Calculations on rhombohedral Mn3Ti2Si (R-3m, #166) with r2SCAN meta-GGA yield a largest atomic moment of 2.38 μB, a magnetisation of 0.17 T and a size of the spin polarisation at Fermi level of 4 %.
With r2SCAN meta-GGA, we obtain for tetragonal ordered Cd0.5Zn0.5GeAs2 (I-4, #82) a volume of 23.9 Å³/atom.
Calculations on rhombohedral ordered Ta0.6Nb0.4Ir3 (R-3m, #166) with the RPA on the volume (on r2SCAN's orbitals) yield a volume by the RPA of 14.79 Å³ per atom.
With r2SCAN meta-GGA, we obtain for Au3HSe2O8 (C2/m) a volume of 16.1 Å³/atom.
With HSE06 hybrid DFT, we obtain for tetragonal CdBi2O2F4 (I4mm, #107) a calculated band gap of 2.90 eV.
Calculations on tetragonal BiTlO4 (I4_1md, #109) with r2SCAN meta-GGA yield a formation energy of -0.81 eV/atom.
Calculations on Rb6Ba2CaI12 (R-3) with HSE06 hybrid DFT yield a calculated least direct gap of 4.63 eV.
Calculations on tetragonal VMnZn3N4 (P-4, #81) with r2SCAN meta-GGA (remark: the magnetic order is undecided) yield a magnetic moment of 0.00 μB/atom.
Calculations on Cr2CoGa (Immm) with r2SCAN meta-GGA yield a volume of 12.6 Å³/atom.
With r2SCAN meta-GGA, we obtain for orthorhombic AuCu2Ge (Pmma, #51) a density of 10.39 g/cm³, an energy above competing phases of 40 meV/atom, a cohesive energy of 3.77 eV/atom and a states at Fermi level of 0.24 per eV per atom.
With r2SCAN+rVV10, we obtain for monoclinic NiAgPS4 (C2/m, #12) a volume of 19.2 Å³/atom.
Calculations on CoPd7Ga4 (Pm) with r2SCAN meta-GGA yield a formation energy of -0.55 eV/atom.
With r2SCAN+rVV10, we obtain for V3Se5 (C2/m) a formation energy of -0.90 eV/atom.
Calculations on Li5AgHg3Sb4 (P-4m2) with r2SCAN+rVV10 yield a magnetic moment of 0.00 μB/atom.
With r2SCAN meta-GGA, we obtain for monoclinic ZrZnBi2O6 (P2_1, #4) a volume of 13.4 Å³/atom.
With r2SCAN meta-GGA, we obtain for cubic TlTh3C (Pm-3m, #221) a volume of 26.4 Å³/atom.